- Sr5Cr3O12F (space group P21): r2SCAN+U mean electron effective mass 7.90 electron masses
- VMoSi (space group P-62m): r2SCAN meta-GGA wavelength (dip in reflectance) 480 nm, reflectance (dip in reflectance) 50 %
- MnMoSe4 (space group P-6m2): r2SCAN+rVV10 field gradient Vzz (Mn) 2.01 ×10²¹ V/m², field gradient's asymmetry (Mn) 0.38, quadrupole coupling size (Mn) 16.1 MHz, highest NQR line (Mn) 4.69 MHz, field gradient Vzz (Mo) -7.81 ×10²¹ V/m², field gradient's asymmetry (Mo) 0.05
- Ga₂Co₂YB (space group P4/mmm, No. 123): r2SCAN meta-GGA states at the Fermi level 0.37 per eV per atom